DFT results

- AgPtAu<sub>6</sub> (space group I4/mmm), +0.75% biaxial strain parallel to (110): EAM (force field) E<sub>strain</sub> 1.010 meV atom⁻¹, average in-plane normal stress (+ tensile, − compressive) 1.297 GPa
- C<sub>5</sub>OsSe<sub>5</sub> (space group C2/c): r²SCAN average high-frequency dielectric constant 5.435, static refractive index n(0) averaged over directions 2.331
- Mg<sub>4</sub>ScSe<sub>5</sub> (space group I4/mmm): GGA-PBEsol atomic volume 20.2 Å³ per atom
- VCo (space group Pm-3m), +3% uniaxial strain along [111]: r2SCAN+SOC net magnetization 0.98 μ_B/atom
- Hf2ZrGeSe8 (space group Cmmm): M06-SX calculated band-gap energy 0.00 eV
- AgCuMgSiSe<sub>4</sub> (space group I-4): optPBE-vdW calculated direct gap E<sub>g</sub>,dir 0.564 eV
- Ga3AlPAs3 (space group P3m1), -1% biaxial strain in the (10-10) plane: GFN1-xTB (tight binding) E<sub>strain</sub> 1.600 meV atom⁻¹, average in-plane normal stress (+ tensile, − compressive) -1.177 GPa
- Ca<sub>4</sub>AsSe<sub>2</sub>Cl (space group I4/mmm): MACE-MPA-0 (machine-learned potential) atomic volume 26.6 Å³ per atom